First-principles data

With r²SCAN, we obtain for Hg substituting for Al at the Σ7 (321)[-111] symmetric tilt grain boundary in fcc Al (one Hg atom per 0.30 nm² of boundary, pulled along its normal at 0 K with the lateral lattice held, 52-site bicrystal 4.9 Å across at its narrowest with boundaries 14 Å apart, strain counted from the clean bicrystal's length) a distance between the Al-Al neighbours that the load stretches most (at 0% strain) of 2.79 Å and a max. cavity radius r$_{max}$ (to nearest nucleus, ε = 0%) of 2.3 Å.
With r²SCAN, we obtain for AuAl$_2$ (gold dialuminide) [#225] (fluorite-type structure, in shear on (001) along [100], other stresses relaxed) a d(Al–Al) (most elongated Al–Al bond, shear strain γ = 0%) of 3.003 Å, a d(Al–Al) (most elongated Al–Al bond, shear strain γ = 1.4%) of 3.032 Å, a d(Al–Al) (most elongated Al–Al bond, shear strain γ = 3.5%) of 3.086 Å, a d(Al–Al) (most elongated Al–Al bond, shear strain γ = 7%) of 3.199 Å, a d(Al–Al) (most elongated Al–Al bond, shear strain γ = 10.5%) of 3.352 Å and a d(Al–Al) (most elongated Al–Al bond, shear strain γ = 14%) of 3.483 Å.